{"compound": "InGaS3", "space_group": "#8", "method": "PET-MAD-S 1.6 (machine-learned potential)", "remark": "doubtful: it relaxed to a cell whose proportions differ from the given one's by over 8%", "softest optical mode frequency at q = 0 (negative if unstable) [1/cm]": 46.01}
{"compound": "L10 PdPt", "space_group": "#123", "method": "PBEsol", "softest optical mode frequency at q = 0 (negative if unstable) [1/cm]": 151.6}
{"compound": "V3GaO6", "space_group": "#146", "method": "MACE-MPA-0 (machine-learned potential)", "remark": "doubtful", "softest optical mode frequency at q = 0 (negative if unstable) [1/cm]": 42.45}
{"compound": "ordered Sc0.25Ga0.75N", "space_group": "#221", "method": "PBE", "softest optical mode frequency at q = 0 (negative if unstable) [1/cm]": 142.1}
{"compound": "SnPtTe4", "space_group": "#164", "method": "LDA", "softest optical mode frequency at q = 0 (negative if unstable) [1/cm]": 39.29}
{"compound": "Al3PAs2", "space_group": "#156", "system": "(0001) plane strained biaxially by +1.2%", "method": "PBEsol", "softest optical mode frequency at q = 0 (negative if unstable) [1/cm]": 66.24, "orientationally averaged electronic relative permittivity ε_r,∞": 9.204}
{"compound": "Li2AgBi", "space_group": "Cmcm", "method": "MACE-MPA-0 (machine-learned potential)", "softest optical mode frequency at q = 0 (negative if unstable) [1/cm]": 16.99}
{"compound": "SrAu5", "space_group": "#191", "method": "PBE", "softest optical mode frequency at q = 0 (negative if unstable) [1/cm]": 39.50}
{"compound": "ordered Cs1.5Rb0.5LiInI6", "space_group": "#160", "method": "PET-MAD-S 1.6 (machine-learned potential)", "softest optical mode frequency at q = 0 (negative if unstable) [1/cm]": 16.54}
{"compound": "K2PbO3", "space_group": "#63", "method": "PBEsol", "softest optical mode frequency at q = 0 (negative if unstable) [1/cm]": -102.6}
{"compound": "Ga7SbAs8", "space_group": "Pm", "method": "MACE-MPA-0 (machine-learned potential)", "softest optical mode frequency at q = 0 (negative if unstable) [1/cm]": 37.59}
{"compound": "In3Ga3N4Sb2", "space_group": "Cm", "method": "PET-MAD-S 1.6+D3(BJ) (machine-learned potential)", "softest optical mode frequency at q = 0 (negative if unstable) [1/cm]": 54.88}
{"compound": "CdSiN2", "space_group": "#160", "system": "under 4 GPa pressure", "method": "PBE", "softest optical mode frequency at q = 0 (negative if unstable) [1/cm]": 113.7}
{"compound": "NaLaZr2O6", "space_group": "#123", "method": "PBE", "softest optical mode frequency at q = 0 (negative if unstable) [1/cm]": -95.15}
{"compound": "ordered Sn0.25Ge0.5Si0.25O2", "space_group": "#12", "method": "rigid-ion Morse (force field)", "softest optical mode frequency at q = 0 (negative if unstable) [1/cm]": 144.0}
{"compound": "TaWAl", "space_group": "#187", "method": "PBEsol", "softest optical mode frequency at q = 0 (negative if unstable) [1/cm]": -176.7}